First-principles data

Sn2InAg8 in C2/m / DFT (LDA) / average volume per atom 18 Å³ per atom
Al4SrBaO4Se4 in C222 / DFT-HSE06 / average volume per atom 23 Å³ per atom